According to r2SCAN, the neutral point defect Li_i in In3P2As [P3m1] (24-atom simulation cell) has a greatest distance moved by any host atom of 0.083 angstrom.
At the PBEsol level, the neutral point defect Te_Zn in ZnSnCTe [R3m] (28-atom simulation cell) shows a greatest distance moved by any host atom of 0.805 angstrom.
At the rev-vdW-DF2 level, the neutral point defect V_B in GaBS2 [P-6m2] (32-atom simulation cell) shows a greatest distance moved by any host atom of 0.472 angstrom.
At the r2SCAN level, a neutral N interstitial in MgHf2N3I [P4/mmm] (28-atom cell) shows a greatest distance moved by any host atom of 0.457 angstrom.
At the PBEsol level, the neutral point defect V_Si (site 1 of 4) in Si2CGe [P3m1] (32-atom simulation cell) shows a greatest distance moved by any host atom of 0.453 angstrom.
At the PBEsol level, the neutral point defect S_i in Sb4S3Te3 [P-1] (30-atom simulation cell) shows a greatest distance moved by any host atom of 0.276 angstrom.
At the PBE level, the neutral point defect Ga_i in Sc2InGaO6 [P-3m1] (30-atom simulation cell) shows a greatest distance moved by any host atom of 1.132 angstrom.
At the PBEsol level, a neutral Mn vacancy in Mn2Co2N [Cmmm] (25-atom cell) shows a greatest distance moved by any host atom of 0.082 angstrom.
At the PBE level, the neutral point defect H_i in rock salt tantalum(IV) carbide [Fm-3m] (32-atom simulation cell) shows a greatest distance moved by any host atom of 0.150 angstrom.
At the PBEsol level, the neutral point defect B_i in B2 CoFe [Pm-3m] (32-atom simulation cell) shows a greatest distance moved by any host atom of 0.397 angstrom.
At the LDA level, the neutral point defect H_i in Zr2NbMoN4 [Pmm2] (32-atom simulation cell) shows a greatest distance moved by any host atom of 0.056 angstrom.
At the rev-vdW-DF2 level, the neutral point defect Mo_i in MoSeTe [P-6m2] (24-atom simulation cell) shows a greatest distance moved by any host atom of 1.109 angstrom.
At the PBE+D3(BJ) level, the neutral point defect Ti_i in HfTiSSe3 [P3m1] (24-atom simulation cell) shows a greatest distance moved by any host atom of 0.118 angstrom.
According to r2SCAN, the neutral point defect Cr_i in chromic fluoride (CrF3) [R-3c] (32-atom simulation cell) has a greatest distance moved by any host atom of 0.162 angstrom.
According to PBE+D3(BJ), a neutral S interstitial in NbWS2Se2 [P-6m2] (24-atom cell) (remark: doubtful: the cells may differ in a second way, such as a distortion that only some of them made, so their differences needn't come from the stated change) has a greatest distance moved by any host atom of 1.100 angstrom.
At the PBE level, the neutral point defect Li_i in alpha-quartz silicon(IV) oxide [P3121] (27-atom simulation cell) shows a greatest distance moved by any host atom of 0.160 angstrom.